K2MgH4 [#139]
functional: SevenNet-l3i5 (machine-learned potential)
formation energy: -0.25 eV/atom

NbV3N5 [#8]
functional: DFT-PBEsol
formation energy: -1.15 eV/atom

CoCu3Al [I4mm]
functional: DFT-r2SCAN
formation energy: 0.00 eV/atom

Zn2Ge2P3Sb [C2]
functional: DFT-PBEsol
formation energy: -0.12 eV/atom

Ir2RhAl4 [#10]
functional: DFT-r2SCAN
formation energy: -0.95 eV/atom

MgCd3Sc6Ag2 [#107]
functional: DFT-r2SCAN
formation energy: -0.28 eV/atom

Ta6TiC7 [#166]
functional: DFT-PBEsol
formation energy: -0.74 eV/atom

MnReFe4Al6 [#12]
functional: PET-OMat-S (machine-learned potential)
formation energy: -0.25 eV/atom